Calculated properties

Within HSE06, an arsenic atom occupying a nitrogen lattice site in h-BN (using elemental reference phases for the atomic chemical potentials) (remark: not checked against measurements) is found to have a formation energy with the Fermi level at midgap of 6.79 eV, a preferred defect charge q with the electron chemical potential at mid-gap of 0.00 e, an E_form at the VBM (q = +1) of 6.19 eV, an E_form at the VBM (q = 0) of 6.79 eV and an E_form at the VBM (q = -1) of 11.77 eV.
Within r2SCAN with HSE06 band edges, P on O's site in wurtzite BeO in P63mc (with the pure elements as reservoirs) (remark: not checked against measurements) is found to have a formation energy with the Fermi level at midgap of 11.24 eV and a preferred defect charge q with the electron chemical potential at mid-gap of -1 e.
Within HSE06, a platinum atom occupying a zirconium lattice site in ferroelectric orthorhombic ZrO2 (using elemental reference phases for the atomic chemical potentials) (remark: a hybrid suits this metal reservoir poorly; not checked against measurements) is found to have a formation energy with the Fermi level at midgap of 10.39 eV, a preferred defect charge q with the electron chemical potential at mid-gap of 0.00 e, an E_form at the VBM (q = +2) of 8.94 eV, an E_form at the VBM (q = +1) of 9.28 eV, an E_form at the VBM (q = 0) of 10.39 eV and an E_form at the VBM (q = -2) of 16.22 eV.
Within rev-vdW-DF2 with HSE06 band edges, titanium in an interstitial position in ZB InP (using elemental reference phases for the atomic chemical potentials) (remark: a lower state may be missing; not checked against measurements) is found to have a formation energy with the Fermi level at midgap of 1.25 eV and a preferred defect charge q with the electron chemical potential at mid-gap of 2 e.
A scandium atom occupying a gallium lattice site in CuAu-ordered GaAlAs2 (ordered compound, μi set to the pure elements) was studied in r2SCAN with HSE06 band edges (remark: not checked against measurements), where its formation energy with the Fermi level at midgap equals -0.79 eV and its preferred defect charge q with the electron chemical potential at mid-gap equals 0.00 e.
Within rev-vdW-DF2 with HSE06 band edges, P on Hf's site in monoclinic HfO2 in P21/c (with the pure elements as reservoirs) (remark: not checked against measurements) is found to have a formation energy with the Fermi level at midgap of 6.95 eV and a preferred defect charge q with the electron chemical potential at mid-gap of -1 e.
Within rev-vdW-DF2 with HSE06 band edges, a manganese atom occupying a silicon lattice site in sinoite (Si2ON2) (using elemental reference phases for the atomic chemical potentials) (remark: not checked against measurements) is found to have a formation energy with the Fermi level at midgap of 3.71 eV and a preferred defect charge q with the electron chemical potential at mid-gap of -1 e.
Within r2SCAN+rVV10 with HSE06 band edges, Cl on S's site in 3R-MoS2 in R3m (on the 3a site with 3 Mo neighbours at a mean 2.40 Å, with the pure elements as reservoirs) (remark: not checked against measurements) is found to have a formation energy with the Fermi level at midgap of 0.78 eV and a preferred defect charge q with the electron chemical potential at mid-gap of 1 e.
Oxygen in an interstitial position in orthorhombic Si2CN4 in Aea2, no. 41 (using elemental reference phases for the atomic chemical potentials) was studied in rev-vdW-DF2 with HSE06 band edges (remark: a lower state may be missing; not checked against measurements), where its formation energy with the Fermi level at midgap equals -0.03 eV and its preferred defect charge q with the electron chemical potential at mid-gap equals -2 e.
Within HSE06, a magnesium atom occupying a barium lattice site in tetragonal perovskite BaTiO3 (using elemental reference phases for the atomic chemical potentials) (remark: the perfect host is probably unstable at 0 K; not checked against measurements) is found to have a formation energy with the Fermi level at midgap of 2.08 eV, a preferred defect charge q with the electron chemical potential at mid-gap of 0.00 e, an E_form at the VBM (q = +4) of -0.07 eV, an E_form at the VBM (q = +2) of 0.77 eV and an E_form at the VBM (q = 0) of 2.08 eV.
Palladium in an interstitial position in cassiterite (SnO2) (using elemental reference phases for the atomic chemical potentials) was studied in r2SCAN with HSE06 band edges (remark: a lower state may be missing; not checked against measurements), where its formation energy with the Fermi level at midgap equals 2.48 eV and its preferred defect charge q with the electron chemical potential at mid-gap equals 2 e.
Within HSE06, silicon in an interstitial position in B-Nb2O5 (using elemental reference phases for the atomic chemical potentials) (remark: a lower state may be missing; not checked against measurements) is found to have a formation energy with the Fermi level at midgap of -6.34 eV, a preferred defect charge q with the electron chemical potential at mid-gap of 4 e, an E_form at the VBM (q = +4) of -14.69 eV and an E_form at the VBM (q = +3) of -11.38 eV.
Within r2SCAN with HSE06 band edges, carbon in an interstitial position in zinc-blende BP in F-43m, no. 216 (using elemental reference phases for the atomic chemical potentials) (remark: a lower state may be missing; not checked against measurements) is found to have a formation energy with the Fermi level at midgap of 5.65 eV and a preferred defect charge q with the electron chemical potential at mid-gap of 1 e.
Tungsten in an interstitial position in w-AlN (using elemental reference phases for the atomic chemical potentials) was studied in r2SCAN with HSE06 band edges (remark: a lower state may be missing; an unsure finite-size correction; not checked against measurements), where its formation energy with the Fermi level at midgap equals 10.53 eV and its preferred defect charge q with the electron chemical potential at mid-gap equals 2 e.
Within r2SCAN with HSE06 band edges, Bi on Ga's site in zinc-blende GaAs in F-43m (with the pure elements as reservoirs) (remark: not checked against measurements) is found to have a formation energy with the Fermi level at midgap of 2.57 eV and a preferred defect charge q with the electron chemical potential at mid-gap of 1 e.
A calcium atom occupying a gallium lattice site in rhombohedral ZnInGaO4 in R3m, no. 160 (using elemental reference phases for the atomic chemical potentials) was studied in HSE06 (remark: not checked against measurements), where its formation energy with the Fermi level at midgap equals 0.14 eV, its preferred defect charge q with the electron chemical potential at mid-gap equals -1 e, its E_form at the VBM (q = 0) equals 1.08 eV and its E_form at the VBM (q = -1) equals 1.66 eV.